r²SCAN gives InAl$_{2}$PAs$_{2}$ (space group I$\bar{4}$m2, #119) (+0.75% (001) biaxial strain) a conduction-band effective mass of 0.15 m₀.